gaseous GeH3(NHMe), name: (methylamino)germane by binary-encounter-Bethe (BEB) theory on G0W0 levels//ωB97X-D3(BJ) (remark: not checked against measurements) -> electron energy at the ionization cross section maximum 68 eV
gaseous SnH3(OH), name: trihydrido(hydroxo)tin by binary-encounter-Bethe (BEB) theory on G0W0 levels//ωB97X-D3(BJ) (remark: not checked against measurements) -> electron energy at the ionization cross section maximum 70 eV
gaseous ZnI2, name: zinc diiodide by binary-encounter-Bethe (BEB) theory on G0W0 levels//ωB97X-D3(BJ) (remark: not checked against measurements) -> electron energy at the ionization cross section maximum 58 eV
gaseous PMe2(OiPr), name: isopropoxydimethylphosphine by binary-encounter-Bethe (BEB) theory on Hartree-Fock orbitals with an ωB97M-V threshold (remark: not checked against measurements) -> electron energy at the ionization cross section maximum 76 eV
gaseous SnMe3(SMe), name: (methanethiolato)trimethyltin by binary-encounter-Bethe (BEB) theory on G0W0 levels//ωB97X-D3(BJ) (remark: not checked against measurements) -> electron energy at the ionization cross section maximum 64 eV
gaseous InClI2, name: chlorodiiodoindium by binary-encounter-Bethe (BEB) theory on G0W0 levels//ωB97X-D3(BJ) (remark: not checked against measurements) -> electron energy at the ionization cross section maximum 60 eV
gaseous Se(SiMe3)F, name: fluoro(trimethylsilyl)selenium by binary-encounter-Bethe (BEB) theory on G0W0 levels//ωB97X-D3(BJ) (remark: not checked against measurements) -> electron energy at the ionization cross section maximum 72 eV
gaseous AlCl2(StBu), name: (tert-butanethiolato)dichloroaluminium by binary-encounter-Bethe (BEB) theory on G0W0 levels//ωB97X-D3(BJ) (remark: not checked against measurements) -> electron energy at the ionization cross section maximum 68 eV